{"compound": "(111) face of bare aluminum", "system": "ordered monolayer of the carboxylic acid C12H24O2 (R-COOH → RCOO* + ½ H2, R = undecyl), 4.15 molecules/nm², 2 per cell", "method": "rev-vdW-DF2", "remark": "this kind of calculation missed its lab check", "monolayer thickness (from the uncoated surface's top atom to the molecules', not counting H) [Å]": 13.4}
{"compound": "rhombohedral perovskite LaAlO₃", "system": "substitutional nickel on the aluminum site (Ni_Al), ground-state structure at each charge state q", "method": "DD-r2SCAN", "remark": "rough, as the host's stress is far from linear; not checked against measurements", "relaxation volume (charge -1, Fermi level at the valence band top) [Å³]": 7.4, "relaxation volume (charge -1, Fermi level at the conduction band bottom) [Å³]": 8.7}
{"compound": "theta-Al₂O₃", "system": "migration of the calcium interstitial, path: the lowest for long-range travel along one line, charge +2", "method": "HSE", "remark": "not checked against measurements", "migration barrier [eV]": 0.84, "migration volume (positive if pressure raises the barrier) [Å³]": 3.3, "slope of the migration barrier with tensile biaxial strain in the (001) plane [meV/%]": -177, "slope of the migration barrier with tensile strain under uniaxial stress along [100] [meV/%]": -138}
{"compound": "gaseous Ir(OH)2", "system": "name: dihydroxoiridium", "method": "binary-encounter-Bethe (BEB) theory on G0W0 levels//ωB97X-D3(BJ)", "remark": "not checked against measurements; a ground state's spin is unsure; spin-contaminated", "peak total electron-impact ionization cross section [Å²]": 11.0, "electron energy at the peak of the ionization cross section [eV]": 79}
{"compound": "protonolysis reaction RuF₅ + (CH₃)₃CNH₂ → Ru((CH₃)₃CNH)F₄ + HF in the gas phase", "method": "PW6B95-D3(BJ)//ωB97X-D3(BJ)", "remark": "the same calculation in ωB97M-V missed its lab check on activation energies; spin-contaminated", "activation enthalpy at 298 K (from separated reactants, doublet path) [kJ/mol]": -41.5}
{"compound": "the reaction AlH3(N(CH3)3)* → AlH2(N(CH3)3)* + H* on Al/Co-terminated CoAl(110) precovered with 6.6 CO per nm²", "system": "0.91 nm² cell", "method": "harmonic transition-state theory on rev-vdW-DF2", "remark": "this method missed its lab check on clean surfaces' barriers; the saddle has no imaginary mode on a rigid slab; may be too fast, as any rise to the separated fragments isn't counted", "log10 of the forward rate constant in s⁻¹ (200 °C)": 2.7, "log10 of the forward rate constant in s⁻¹ (300 °C)": 4.5, "log10 of the forward rate constant in s⁻¹ (400 °C)": 5.7, "log10 of the reaction probability per collision from the gas (300 °C, if the layer doesn't block it)": 0.0}
{"compound": "hydroxylated (111) surface of bixbyite-type In₂O₃, bearing 3.4 bridging OH groups per square nanometre", "system": "reaction O-Sn(OMe)3* + H2O → O-Sn(OH)(OMe)2* + MeOH (co-reactant's ligand exchange; following O-H* + Sn(OMe)4 → O-Sn(OMe)3* + MeOH; the grafted Sn is bonded to two O of the surface), A = 1.78 nm² per surface cell", "method": "RPBE//r2SCAN+rVV10", "remark": "r2SCAN+rVV10 missed its lab check on barriers; the barrier may be largely the molecule's release from another site", "activation barrier (from the adsorbed state) [eV]": 0.75, "transition-state energy (relative to the separated reactants) [eV]": 0.10, "reverse barrier (from the adsorbed products) [eV]": 0.08, "overall barrier (largest rise from any state to a later one, desorption included) [eV]": 0.75}
{"compound": "amorphous indium zinc oxide with an atomic In:Zn ratio of 1:2", "system": "In atom (bonded to 6 O; 2.53 Å from the defect) at interstitial H (charge -1; as a hydroxyl; nearest metals In at 2.5 Å, In at 2.6 Å, In at 2.8 Å, In at 2.9 Å and In at 3.3 Å)", "method": "r²SCAN", "remark": "not checked against measurements; a learned potential made the glass; metals trap two of the electrons, and in HSE06 such forms are almost never as stable as charge +1; includes a lasting rearrangement of the glass; without the cell's charged background, about 0.2 eV higher per unit of positive charge; with the core hole its sign may differ", "initial-state In 1s binding-energy shift (relative to its element's mean in the defect-free film) [eV]": -0.08, "initial-state In 1s binding-energy shift (relative to the same atom without the defect) [eV]": 0.24}
{"compound": "bare Cu(100)", "system": "recoil ejection of Cu from the surface, kick 25° from the outward normal at a random open azimuth to the Cu atom, which has 8 Cu-Cu bonds to the surface and is outermost, 1.01 nm² cell at 0 K, one trajectory after a recoil of 6.872 eV", "method": "r2SCAN molecular dynamics", "remark": "may be off, as the trajectory didn't conserve energy well", "force pulling the Cu back (at 117.27 fs) [eV/Å]": 1.08, "force pulling the Cu back (at 146.77 fs) [eV/Å]": 0.47, "force pulling the Cu back (at 177.78 fs) [eV/Å]": 0.25}
{"compound": "silicon nitride wet-etch step in which aqueous HF with H₃PO₄ breaks the Si-N bond of the model cluster Si(NHSiH₃)(NH₂)₂-NHSiH₃", "system": "extra explicit H2O: 3, etchant: 1 mol/L, preassociated, mechanism: associative", "method": "LC-ωPBE-D3(BJ)/SMD//B3LYP-D4", "remark": "this method missed its lab check", "Gibbs energy of the reactant complex relative to the separated reactants (25 °C) [kJ/mol]": -12.9, "Gibbs energy of the first transition state relative to the separated reactants (Si-F forms, 25 °C) [kJ/mol]": 1.6, "Gibbs energy of the first intermediate relative to the separated reactants (adduct, 25 °C) [kJ/mol]": -79.0, "Gibbs energy of the second transition state relative to the separated reactants (Si-O forms, 25 °C) [kJ/mol]": -45.0, "Gibbs energy of the second intermediate relative to the separated reactants (adduct, 25 °C) [kJ/mol]": -62.8, "Gibbs energy of the third transition state relative to the separated reactants (2 H transfers, 25 °C) [kJ/mol]": -56.0}
{"compound": "reaction HI* → H* + I* on Al/Rh-terminated RhAl(110) precovered with 4.9 I per nm²", "system": "in-plane cell area 1.01 nm²", "method": "RPBE//rev-vdW-DF2", "remark": "a lower path, on which other bonds change too, may exist", "reverse activation barrier from the separately adsorbed products [eV]": 1.37, "energy of the transition state relative to the gas-phase reactant [eV]": 0.80}
{"compound": "sulfur vacancy near the interface between hexagonal BN and monolayer MoS₂", "system": "distance to interface 1 = 1.5 Å, in 1L-MoS₂", "method": "HISS", "remark": "one site in one model; the defect moves or rebonds away from this site; includes a wider rearrangement of the stack; the same calculation in HSE06 missed its lab check", "transition level above valence band of monolayer MoS2 (+1/0) [eV]": 0.11}